Calculated properties

crystal; space group; case; theory; remark; result
pristine GaAs (110) facet; -; "surface As atom (bonded to 3 Ga, and to Al of the adsorbate; 0.2 Å below the adsorbate-free surface's top heavy atom) beside intact adsorbed AlMe2(OiPr), adsorption density 0.74 nm⁻²"; r2SCAN+rVV10; -; "shortest bond length As-Ga 2.42 Å; longest bond length As-Ga 2.47 Å; bond length As-Al (to the adsorbate) 2.60 Å"
BAs (boron arsenide); F-43m; cleavage along the (111) plane, fracture surfaces ending in B and As layers respectively, originally 2.07 Å apart; r2SCAN+rVV10 on r2SCAN geometries; "not checked against measurements; may depend on the slab's thickness"; "relaxed work of separation (both faces together, in the 1×1 cell) 4.41 J/m²; rigid work of separation (both faces together, unrelaxed) 4.84 J/m²"
gas-phase dissociative ionization e⁻ + Se(NH2)(NHtBu) → Se(NHtBu) + NH2⁺ + 2 e⁻; -; -; CCSD(T)//ωB97X-D3(BJ); not checked against measurements; thermochemical threshold energy at 0 K 13.37 eV
Si(100)-(2×1) surface made up of H–Si–Si–OH dimers with all OH groups on one side of the row; -; "band of the Si-O stretch of O bonded to Mo and Si (mixed with the antisymmetric Mo-O stretch of O bonded to Mo and Si; the lower in wavenumber of 2 such; one mode per cell) at the reacting site after the step O-H* + O-MoO2Cl* → (O)2MoO2* + HCl (earlier: MoO2Cl2 binds at O-H and loses Cl as HCl), 1.2 nm² supercell"; PBEsol; "not checked against measurements; the product may have lower forms"; infrared intensity (per cell, field normal to the surface) 0.0 km/mol
Ti at the Ru(0001)/N-terminated WC-type TaN(0001) coincidence interface; -; one solute per 1.01 nm² of interface, lattice-matched at 16:13 surface cells with a 13.9° twist, mismatch strain of 2.2% and 2.2% taken up by TaN; r2SCAN; "not checked against measurements; an idealized interface, with no sites tried inside the TaN"; segregation energy from a substitutional site in bulk Ru (negative if bound) (most stable site) -2.27 eV
zinc-blende SiGe; F-43m; Tc on Si's site, an ordered alloy, charge 0, spin 1/2, about D2d symmetry, nucleus: Ge with 4 Si at 2.40 to 2.41 Å, 6.06 Å from the atom with the most spin, mean of 8 alike; HSE06; the isotropic part lacks core polarization; "principal ⁷³Ge hyperfine value (smallest in size) 0.30 MHz; principal ⁷³Ge hyperfine value (middle in size) 0.30 MHz; principal ⁷³Ge hyperfine value (largest in size) 0.76 MHz"
β-silicon nitride; P6_3/m; (Va_N + C_Si) complex, 3-fold Si-coordinated N site, mean distance 1.74 Å, total magnetic moment 1 μB for q = -2 and 0 μB for q = -3, metastable configuration for q = -3; r2SCAN; "the same atoms are lower as another defect; such values missed their lab check"; emission width at 0 K (hole capture at charge -3) 0.60 eV
amorphous In-Ga-Zn-O (In:Ga:Zn = 3:1:1); -; "O atom (bonded to 3 In and 1 Ga; 3.28 Å from the defect) at interstitial H (charge -1; as a hydroxyl; nearest metals Ga at 2.5 Å, In at 2.7 Å, Ga at 2.7 Å, In at 2.9 Å and Ga at 3.1 Å)"; r2SCAN; "not checked against measurements; a learned potential made the glass; it may ionize in a larger cell; metals trap two of the electrons, and in HSE06 such forms are almost never as stable as charge +1; includes a lasting rearrangement of the glass; without the cell's charged background, about 0.2 eV higher per unit of positive charge; with the core hole its sign may differ"; "initial-state O 1s binding-energy shift (relative to its element's mean in the defect-free film) -0.15 eV; initial-state O 1s binding-energy shift (relative to the same atom without the defect) 0.14 eV"
single Cl atom on free-standing graphene, divacancy with 4 rim C → N substitutions; -; at the top of the permeation barrier; r2SCAN+rVV10; the spin state depends on the k-mesh; net spin moment 1 μB
α-cristobalite SiO2(101) slab with single (Q3) silanols at a coverage of 4.9 nm⁻²; -; "C atom (in C10H10LaO3; bonded to H, 2 C and La; C-C 1.42 to 1.51 Å, C-La 2.68 Å) of the adsorbed product of the step O-La(C5H5)2* + O3 → O-La(C5H5)(C5H5O3)* (earlier: LaCp3 binds at O-H and loses Cp as CpH), adsorption density 0.61 nm⁻²"; r2SCAN on r2SCAN+rVV10 geometries; the product may have lower forms; "Bader charge of C (ground state) -0.20 e; Bader charge of C (with the core hole, counting its charge) -1.22 e; adsorbate's gain of Bader electrons with the core hole (which overstates the charge transfer) 0.12"
GaAlSb2; P-4m2; Sr_Al defect, atomically ordered alloy, each species in equilibrium with its pure elemental phase; HSE06; not checked against measurements; "formation energy with Fermi level in mid gap 0.92 eV; most stable charge with Fermi level in mid gap -1 e; formation energy with Fermi level at valence band top (charge 0) 1.26 eV; formation energy with Fermi level at valence band top (charge -1) 1.47 eV"
Al0.75Sc0.25N in the flat-layer P6_3/mmc-type hexagonal structure (planarity imposed), cation sites 6.25% occupied by Hf and 2.08% vacant for charge neutrality; -; epitaxial constraint: wurtzite-phase (0001), biaxial strain -1%, single quasirandom configuration, Al32Sc12Hf3N48; r2SCAN+rVV10; -; "effective coordination number of N 3.4; mean bond length of N 1.887 Å"